Computed values

Crystal; Space group; Case; Theory; Remark; Result
Ti₂TaSi₆; C222; Hf substituting for Ta (Hf_{Ta}), substituted fraction x = 1/4; r2SCAN meta-GGA; -; density of states within about 0.4 eV of the Fermi level 0.315 states/eV per atom
Hf2NbS3Te3; P3m1; Bi substituting for Te (site 2 of 3), 1 in 12; rVV10; -; density of states within about 0.4 eV of the Fermi level 0.477 states/eV per atom
ScAgZn₂; Fm-3m; neutral Ag vacancy (V_{Ag}), supercell of 32 atoms; r2SCAN meta-GGA; -; density of states within about 0.4 eV of the Fermi level 0.416 states/eV per atom
AgCu₂MnSe₄; I-42m; S substituting for Se (S_{Se}), x_S = 6.25%; r2SCAN meta-GGA; -; "density of states within about 0.4 eV of the Fermi level 0.538 states/eV per atom; spin polarisation near the Fermi level 42.60 %; net spin moment of the cell 8.155 μB; largest spin moment on one atom 3.306 μB"
Sc6NiGa2; P-62m; neutral Ni-on-Sc antisite (13-fold site), 27-atom cell; r2SCAN meta-GGA; doubtful; "density of states within about 0.4 eV of the Fermi level 0.777 states/eV per atom; spin polarisation near the Fermi level 31.00 %; net spin moment of the cell 6.917 μB; largest spin moment on one atom 0.390 μB"
Y₆Co₂Zn; Immm; -; vdW-DF2; -; density of states within about 0.4 eV of the Fermi level 1.018 states/eV per atom
Ba3ScNb2O9; P-3m1; neutral Sc-on-Nb antisite, 45-atom cell; AM05; doubtful: the average over energy may be far from the value at the Fermi level itself, and can even change the other way; density of states within about 0.4 eV of the Fermi level 0.146 states/eV per atom
BaCaZn; P4/mmm; Sr substituting for Ba, 25% Sr; r2SCAN+D3(BJ); -; density of states within about 0.4 eV of the Fermi level 0.826 states/eV per atom
WPt₉In₂; P4/mmm; neutral antisite Pt on the In sublattice (Pt_{In}), supercell of 24 atoms; TASK; -; density of states within about 0.4 eV of the Fermi level 0.595 states/eV per atom
Y2Rh5P2; P4/mmm; Se substituting for P, 1 in 8; mBEEF; -; density of states within about 0.4 eV of the Fermi level 0.422 states/eV per atom
BaAu₂InBi; I-4m2; Ga substituting for In (Ga_{In}), substituted fraction x = 1/5; DFT (PBEsol); -; density of states within about 0.4 eV of the Fermi level 0.463 states/eV per atom
D019 WCo₃; P6₃/mmc; Mn substituting for W (Mn_{W}), substituted fraction x = 1/6; SOGGA11; -; "density of states within about 0.4 eV of the Fermi level 1.093 states/eV per atom; spin polarisation near the Fermi level 11.27 %; net spin moment of the cell 2.713 μB; largest spin moment on one atom 1.315 μB"
ZrPt3Se5Te3; P3m1; neutral Se vacancy (site 3 of 5), 36-atom cell; BEEF-vdW; -; density of states within about 0.4 eV of the Fermi level 0.381 states/eV per atom
gamma-Nb₅Si₃; -; Cu substituting for Si (Cu_{Si}), substituted fraction x = 1/12; HSE06 hybrid DFT; doubtful: the average over energy may be far from the value at the Fermi level itself, and can even change the other way; density of states within about 0.4 eV of the Fermi level 0.461 states/eV per atom
ScHf3Te8; C2/m; neutral Sc-on-Hf antisite (site 1 of 2), 24-atom cell; rev-vdW-DF2; doubtful: a label or description may not fit the structure that was computed; density of states within about 0.4 eV of the Fermi level 0.356 states/eV per atom
Ti₂S₃; P-31c; neutral S self-interstitial (Sᵢ), supercell of 40 atoms; HSE06 hybrid DFT; -; density of states within about 0.4 eV of the Fermi level 0.359 states/eV per atom